DFT (LDA) predicts that the TiBi2(010) surface in Fddd (thickness t = 7.6 Å) has a surface energy per unit area of 0.96 J/m2.
DFT (LDA) predicts that CaYAl2Si2 in C2/m has a mean atomic volume of 19.9 Å³/atom.
hybrid DFT (HSE06) predicts that the (11-20) surface of CaMg2PBi in P3m1 (8.9 Å film) has an IP of 4.52 eV.
DFT (PBEsol) gives Ho2SbO2 in I4/mmm a calculated VBM–CBM gap of 0.00 eV.
AM05 gives Mo substituting for Mn in B2 MnPd in Pm-3m (1 in 16) (remark: not the ground state; doubtful) a density of states within about 0.4 eV of the Fermi energy of 0.656 states/eV per atom, a spin polarisation near the Fermi level of -35.01 %, a total magnetization of the cell of 64.4 Bohr magnetons and a maximum atom-resolved spin moment of 3.925 Bohr magnetons.
LDA (VWN) predicts that the AlB2(11-20) surface in P6/mmm (thickness t = 9.0 Å) (remark: doubtful: it includes the strain energy of another functional's geometry) has a surface energy per unit area of 2.50 J/m2.
hybrid DFT (HSE06) gives Ti substituting for Sc in BaSc2Pt2 in I4/mmm (1 in 10) (remark: doubtful: the average over energy may be far from the value at the Fermi level itself, and can even change the other way) a density of states within about 0.4 eV of the Fermi energy of 0.694 states/eV per atom.
r2SCAN-L gives CaMgTaN3 in P2_1/m a hole conductivity effective mass (directional harmonic mean) of 0.848 m_e.